DFT results

With DFT (r2SCAN), we obtain for tungsten incorporated on the hafnium sublattice neighboring the oxygen self-interstitial in monoclinic HfO2 [P21/c] (remark: W_Hf–O_i(+2) is lower with its parts further apart) an association energy (positive = bound) for W_Hf^+2 + O_i^0 ⇌ (W_Hf-O_i)^+2 of -0.22 eV.
Calculations on La on Hf's site next to Sr on Hf's site in HfZrO4 [Pc] (an ordered alloy) with hybrid DFT (HSE06) (remark: the host may rearrange around La_Hf–Sr_Hf(-1)) yield an association energy (positive = bound) for La_Hf^-1 + Sr_Hf^0 ⇌ (La_Hf-Sr_Hf)^-1 of -0.03 eV.
With DFT (r2SCAN), we obtain for carbon incorporated on the aluminum sublattice neighboring zinc incorporated on the aluminum sublattice in alpha-Al2O3 an association energy (positive = bound) for C_Al^+2 + Zn_Al^+1 ⇌ (C_Al-Zn_Al)^+3 of -0.14 eV, an association energy (positive = bound) for C_Al^+2 + Zn_Al^0 ⇌ (C_Al-Zn_Al)^+2 of 0.52 eV, an association energy (positive = bound) for C_Al^+1 + Zn_Al^0 ⇌ (C_Al-Zn_Al)^+1 of 0.56 eV, an association energy (positive = bound) for C_Al^+1 + Zn_Al^-1 ⇌ (C_Al-Zn_Al)^0 of 0.82 eV, an association energy (positive = bound) for C_Al^0 + Zn_Al^-1 ⇌ (C_Al-Zn_Al)^-1 of 0.37 eV and an association energy (positive = bound) for C_Al^-1 + Zn_Al^-1 ⇌ (C_Al-Zn_Al)^-2 of -0.03 eV.
Calculations on boron incorporated on the silicon sublattice neighboring a silicon vacancy in beta-SiC with hybrid DFT (HSE06) (remark: B_Si–v_Si can rearrange into a lower defect; v_Si can rearrange into a lower defect) yield an association energy (positive = bound) for B_Si^-1 + V_Si^0 ⇌ (B_Si-V_Si)^-1 of 0.20 eV and an association energy (positive = bound) for B_Si^-1 + V_Si^-1 ⇌ (B_Si-V_Si)^-2 of -0.26 eV.
Calculations on carbon incorporated on the oxygen sublattice neighboring calcium incorporated on the zirconium sublattice in monoclinic ZrO2 [P21/c] with PBE0 (remark: the host may rearrange around C_O–Ca_Zr(+2); the host may rearrange around C_O(+4)) yield an association energy (positive = bound) for C_O^+4 + Ca_Zr^-2 ⇌ (C_O-Ca_Zr)^+2 of 2.39 eV.
Calculations on Zn on In's site next to Zn on In's site in bixbyite In2O3 [Ia-3] with hybrid DFT (HSE06) (remark: the host may rearrange around Zn_In–Zn_In(+1); the host may rearrange around Zn_In(+1)) yield an association energy (positive = bound) for Zn_In^0 + Zn_In^+1 ⇌ (Zn_In-Zn_In)^+1 of 1.45 eV.
Calculations on cadmium incorporated on the indium sublattice neighboring hydrogen at an interstitial site in cubic InP [F-43m] with hybrid DFT (HSE06) yield an association energy (positive = bound) for E_F at the VBM of 0.82 eV, an association energy (positive = bound) for E_F at midgap of 0.82 eV, an association energy (positive = bound) for E_F at the CBM of 0.77 eV and an association energy (positive = bound) for neutral pair from neutral constituents of 2.17 eV.
With PBE0, we obtain for C on O's site next to In on Ga's site in β-Ga2O3 [C2/m] (remark: the host may rearrange around C_O–In_Ga(+2); the host may rearrange around C_O(+2)) an association energy (positive = bound) for C_O^+2 + In_Ga^0 ⇌ (C_O-In_Ga)^+2 of -0.09 eV.
With hybrid DFT (HSE06), we obtain for hydrogen at an interstitial site neighboring the oxygen self-interstitial in hexagonal La2O3 [P-3m1] (remark: the host may rearrange around H_i–O_i(-3); H_i–O_i(-3) may not be converged) an association energy (positive = bound) for E_F at the CBM of 0.22 eV.
Calculations on N on O's site next to interstitial Cu in alpha-quartz SiO2 [P3221] with hybrid DFT (HSE06) (remark: the host may rearrange around N_O–Cu_i(-2); the host may rearrange around Cu_i(-1)) yield an association energy (positive = bound) for N_O^-1 + Cu_i^-1 ⇌ (N_O-Cu_i)^-2 of 0.40 eV.
With DFT (r2SCAN), we obtain for a vacancy of Mo next to a vacancy of S in 2H-MoS2 [P63/mmc] an association energy (positive = bound) for V_Mo^0 + V_S^0 ⇌ (V_Mo-V_S)^0 of 2.20 eV and an association energy (positive = bound) for V_Mo^-1 + V_S^-1 ⇌ (V_Mo-V_S)^-2 of 2.18 eV.
Calculations on an oxygen divacancy in quartz-type GeO2 with hybrid DFT (HSE06) (remark: v_O–v_O(+4) may not be converged) yield an association energy (positive = bound) for V_O^+2 + V_O^+2 ⇌ (V_O-V_O)^+4 of 0.07 eV.
Calculations on C on N's site next to interstitial Li in wurtzite GaN [P63mc] with hybrid DFT (HSE06) (remark: the host may rearrange around C_N(+3)) yield an association energy (positive = bound) for E_F at the VBM of -0.13 eV.
Calculations on C on N's site next to a vacancy of Al in wurtzite AlN [P63mc] with hybrid DFT (HSE06) (remark: C_N–v_Al(-4) may not be converged; C_N–v_Al can rearrange into a lower defect; v_Al can rearrange into a lower defect) yield an association energy (positive = bound) for E_F at the CBM of -1.99 eV.
With hybrid DFT (HSE06), we obtain for nitrogen incorporated on the oxygen sublattice neighboring zinc incorporated on the tin sublattice in rutile SnO2 [P42/mnm] (remark: N_O–Zn_Sn(+5) may not be converged; N_O(+5) can rearrange into a lower defect; N_O(+5) may not be converged; the host may rearrange around N_O(+5); the host may rearrange around Zn_Sn(+2)) an association energy (positive = bound) for E_F at the VBM of 4.60 eV.
Calculations on fluorine incorporated on the oxygen sublattice neighboring nitrogen incorporated on the oxygen sublattice in zincite (ZnO) with PBE0 yield an association energy (positive = bound) for F_O^+1 + N_O^0 ⇌ (F_O-N_O)^+1 of 0.11 eV and an association energy (positive = bound) for F_O^+1 + N_O^-1 ⇌ (F_O-N_O)^0 of 0.55 eV.